Calculated properties

| Formula | Space group | Case | Method | Remark | E_surf [J/m^2] |
|---|---|---|---|---|---|
| Rb2KTcO4 | I-4 | (100) surface, 15.8 Å film | SevenNet-l3i5 (machine-learned potential) | - | 0.17 |
| C2 Se1 Te1 Zr4(11-20) | P-6m2, #187 | 5.2 Å film | PBEsol | - | 1.98 |
| Au2 Cu1 Ni3 Sn6(10-10) | P-31m, #162 | 12.2 Å film | r²SCAN | - | 1.06 |
| Al1 Ca1 Ga3(100) | I4mm, #107 | 13.0 Å film | OFR2 | doubtful: it includes the strain energy of another functional's geometry | 0.78 |
| C1 Cs1 N1 Se1(100) | Pnma, #62 | 12.1 Å film | BLYP | doubtful: it includes the strain energy of another functional's geometry | 0.04 |
| Ir1 Pd1 Sr4(001) | C2/c, #15 | 6.4 Å film | MS-B86bl | doubtful: it includes the strain energy of another functional's geometry | 0.25 |
| Pb3 S1 Se4 Sn2(100) | I4/mmm, #139 | 6.4 Å film | r²SCAN | - | 0.52 |
| CaRuCuSi2 | I-4m2 | (100) surface, 8.0 Å film | r²SCAN+SOC | - | 1.54 |
| Al1 Fe1 Mn1 Mo1(110) | F-43m, #216 | 8.2 Å film | rMS-RPBEl | doubtful: it includes the strain energy of another functional's geometry | 2.59 |
| NbSn2 | I4/mmm | (001) surface, 4.6 Å film | r²SCAN | - | 1.01 |
| Cd5 S2 Se3(100) | Imm2, #44 | 8.5 Å film | PBEsol | - | 0.36 |
| Cu2 Ni1 Rh1(11-20) | R-3m, #166 | 6.4 Å film | r²SCAN | - | 2.09 |